Calculated properties

r²SCAN+rVV10 predicts that perovskite SrTiO3:Ca,Hf (4 Ca_Sr + 4 Hf_Ti per 8 f.u.) (single quasirandom supercell with P1 symmetry at zero stress, pseudocubic axes a, b, c from shortest to longest) (remark: not checked against measurements) has a lattice constant a of 3.944 Å, a length of lattice vector b of 3.947 Å, a unit-cell edge length c of 3.953 Å and a V/f.u. of 61.53 Å3.
r²SCAN+rVV10 predicts that h-BN-like AlN with 8.33% Y substitution on the cation sublattice, layers constrained to be planar (on a wurtzite-phase (0001) template at -1% epitaxial strain, single quasirandom Al44Y4N48 supercell) (remark: not checked against measurements) has an a of 3.135 Å and a cell parameter c of 4.587 Å.
r²SCAN+rVV10 predicts that layered hexagonal (held flat) Al0.67Sc0.33N with Hf on 2.08% of the cation sites and C on 2.08% of the anion sites (stress-free, one quasi-random Al31Sc16HfCN47 cell) (remark: not checked against measurements) has an a of 3.440 Å and a cell parameter c of 4.304 Å.
r²SCAN+rVV10 predicts that the layered hexagonal polymorph of Al0.67Sc0.33N (kept unbuckled) containing 8.33% hafnium in its cation sublattice and 8.33% carbon in its anion sublattice (cell and ions relaxed to zero stress, single Al28Sc16Hf4C4N44 SQS cell) (remark: not checked against measurements) has an a of 3.469 Å and a cell parameter c of 4.380 Å.